Computed values

amorphous SiO2 with 4.1 OH per 100 Å² of surface, reaction Ru(tmm)(CO)3 → Ru(tmm)(CO)2* + CO (Ru(tmm)(CO)3 = tricarbonyl(trimethylenemethane)ruthenium) at a full inhibitor layer of pivalic acid (bound by tBuCOOH + OH* → C5H9O2* + H2O; 2.8 per nm²), 1.45 nm² cell, gas at 10 Pa; transition-state theory on ωB97M-V//r²SCAN+rVV10 (remark: not checked against measurements; one patch of a glass that a learned potential made; the slab has a lower form; with estimated vibrations); log10(k/s⁻¹) from the adsorbed state at 250 °C: -9.7
perovskite CaTiO3 with 1 Si for Ti in 8 formula units, stress-free, space group P-1, pseudocubic axes a ≤ b ≤ c; LDA (remark: the same calculation in PBEsol on the r2SCAN+rVV10 structure missed its lab check); ε_∞,aa: 6.01; ε_∞ along b: 6.00; high-frequency dielectric constant along c: 6.00
gas-phase reaction Si(nPr)Cl3 → Si(nPr)Cl2 + Cl; a collision-limit estimate on ωB97M(2)//PBE0-D3(BJ) (remark: not checked against measurements); log10(k∞,max/s⁻¹) at 200 °C: -34.6; log10(k∞,max/s⁻¹) at 300 °C: -25.6; log10(k∞,max/s⁻¹) at 400 °C: -19.2
gallium(III) arsenide, C_i center, charge +1, spin 1/2, about C2v symmetry, nucleus: C with 1 Ga at 1.90 Å and 2 As at 1.92 Å, part of the defect and with the most spin; HSE06; ¹³C hyperfine tensor eigenvalue with the smallest absolute value: 42.8 MHz; principal ¹³C hyperfine coupling constant of intermediate magnitude: 44.1 MHz; ¹³C hyperfine principal value A_zz (largest in magnitude): 227 MHz; core polarisation term of the ¹³C isotropic HFCC: -73.3 MHz
wurtzite Al0.75Sc0.25N with Y on 16.7% of the cation sites, (0001) film at -1% biaxial strain, one quasi-random Al28Sc12Y8N48 cell, uniform polarization reversal through the layered hexagonal structure; r2SCAN; P_s = ΔP/2 along the c axis: 107.2 μC/cm²
the reaction CHOH* → COH* + H* on Si-terminated hexagonal MoSi2(10-11); harmonic transition-state theory on RPBE//rev-vdW-DF2 (remark: the barrier may be too low, as DFT didn't follow the whole path); log₁₀ of the forward rate constant k_f (s⁻¹) at 200 °C: 4.2; log₁₀ of the forward rate constant k_f (s⁻¹) at 300 °C: 5.8; log₁₀ of the forward rate constant k_f (s⁻¹) at 400 °C: 6.9; log₁₀(k_−1/s⁻¹), reverse step, per site with θ = 1 for each reacting adsorbate, T = 300 °C: 7.6
one Al atom on a free-standing trigonal-prismatic (1H) MoSe2 monolayer missing one Se atom from its upper face; RPBE on r²SCAN+rVV10 geometries (remark: the same calculation in r2SCAN+rVV10 missed its lab check); E_ads at the most favorable site, referenced to the isolated atom, positive for binding: 2.30 eV; E_TS − E_free atom for penetration through the sheet: 0.60 eV; energy at the most stable site relative to an adatom on the pristine sheet: -1.51 eV; transition-state energy for passing through the sheet, relative to an adatom on the pristine sheet: 1.38 eV
AlMe3 adsorbed on Ge(111), with one Cl on each top Ge atom, coverage 0.80 per nm², intact; HSE06-D3//r²SCAN+rVV10 (remark: not checked against measurements); E_ads (vs. ½ Al2Me6): 0.12 eV
the gas-phase protolysis MoOCl4 + N2H4 → MoO(NH2NH)Cl3 + HCl; PBE0-D3(BJ)//ωB97X-D3(BJ) (remark: the same calculation in ωB97M-V missed its lab check on activation energies); activation enthalpy at 298 K relative to the separated reactants on the singlet surface: -37.7 kJ mol⁻¹
clean alpha-Al2O3 (0001), ordered monolayer of the thiol C12H23F3S (R-SH → RS* + H*, R = 12,12,12-trifluorododecyl, H* on a surface anion), 3.41 molecules per nm², 2 per cell; BEEF-vdW on rev-vdW-DF2 geometries (remark: not checked against measurements); SAM formation energy per molecule vs the unfunctionalized surface and gas-phase precursor (negative if exothermic): -2.10 eV
nickel digermanide (Cmce, no. 64), r2SCAN structure, axes c < b < a; HSE06; average Fermi velocity: 8.55 ×10⁵ m/s
decomposition of Si2H6* into SiH3SiH2* and H* over Si-terminated C54 TiSi2(111) with CH3CH(CH3)O preadsorbed at 4.4 × 10¹⁴ cm⁻², 1.36 nm² cell; harmonic transition-state theory on r²SCAN+rVV10//rev-vdW-DF2 (remark: the same calculation in rev-vdW-DF2 missed its lab check on clean surfaces' barriers; the surface itself rearranges; the layer rearranges into a lower form than its reference; an adsorbed state may be short-lived; the layer has a lower arrangement that the search missed; counts from the reactant's rearranged layer; the top may be too high, as its layer is in a higher form than the reactant's; the search may have missed a lower arrangement of the layer; the barrier may be far too high, as the top wasn't joined to the reactant; no saddle, as the path falls straight to the products; further bonds break past the saddle); log₁₀ of the forward rate constant k_f (s⁻¹) at 200 °C: 1.1; log₁₀ of the forward rate constant k_f (s⁻¹) at 300 °C: 2.4; log₁₀ of the forward rate constant k_f (s⁻¹) at 400 °C: 3.3